Calculated properties

LAK on r²SCAN geometries gives a Ga atom (bonded to 4 O; 3.25 Å from the defect) at interstitial H (charge -1; as a hydroxyl; nearest metals Ga at 2.6 Å, Zn at 2.6 Å, Zn at 2.7 Å, In at 3.0 Å and Ga at 3.2 Å) in amorphous InGaZnO$_4$ (a-InGaZnO$_4$) (remark: such values missed their lab check; a learned potential made the glass; it may ionize in a larger cell; metals trap two of the electrons, and in HSE06 such forms are almost never as stable as charge +1; includes a lasting rearrangement of the glass) a ⁷¹Ga NMR quadrupolar coupling parameter C_Q of -26.5 MHz.